With hybrid DFT (HSE06), we obtain for oxygen vacancy near the a-La₂O₃/a-SiO₂ interface (d = 4.9 Å from interface 2 into a-La₂O₃, local coordination 4 × La) (remark: one site in one model; the glass itself may hold the carrier; this method missed its lab check) a vertical trap level ET − EV(a-La₂O₃) for charge +1 → 0 of 4.85 eV, an ionic relaxation energy in charge state 0 after a vertical transition from charge state +1 of 0.63 eV, a vertical trap level ET − EV(a-La₂O₃) for charge 0 → +1 of 3.49 eV, an ionic relaxation energy in charge state +1 after a vertical transition from charge state 0 of 0.74 eV and a mass-weighted distortion ΔQ (+1/0) of 4.6 amu^½ Å.
With hybrid DFT (HSE06), we obtain for oxygen vacancy near the a-La₂O₃/a-HfO₂ interface (d = 4.1 Å from interface 2 into a-HfO₂, local coordination 3 × Hf) (remark: one site in one model; a metastable level; the glass itself may hold the carrier; this method missed its lab check; includes rebonding) a vertical trap level ET − EV(a-La₂O₃) for charge -1 → -2 of 4.92 eV, an ionic relaxation energy in charge state -2 after a vertical transition from charge state -1 of 0.75 eV, a vertical trap level ET − EV(a-La₂O₃) for charge -2 → -1 of 3.31 eV, an ionic relaxation energy in charge state -1 after a vertical transition from charge state -2 of 0.86 eV and a mass-weighted distortion ΔQ (-1/-2) of 8.7 amu^½ Å.